Computed values

When monoclinic AsLi6PS2Se6 (Cm) is calculated with EV93, the mean electron effective mass is 1.31 electron masses.
We ran HSE06 on orthorhombic AlGaSe4Zn (Imma) and found that its mean electron effective mass is 0.22 electron masses.
When tetragonal CdGe4O2S12Sr4Zn (P-4) is calculated with LDA, the mean electron effective mass is 0.25 electron masses.
When cubic BaSiSr (F-43m) is calculated with r²SCAN+SOC, the mean electron effective mass is 1.19 electron masses.
When a 2D slab of orthorhombic ClSSc (Pmmn) (1L) is calculated with r²SCAN+D3(BJ), the mean electron effective mass is 1.08 electron masses.
When a 2D slab of monoclinic HfPtS3Se (Pm) (1L) is calculated with HSE03, the mean electron effective mass is 0.37 electron masses.
We ran r²SCAN+rVV10 on LaCrCl2F4 (I4/mmm) (remark: doubtful) and found that its mean electron effective mass is 0.97 electron masses.
When CdZnSiGeAs4 (I-4) is calculated with HLE16, the mean electron effective mass is 0.06 electron masses.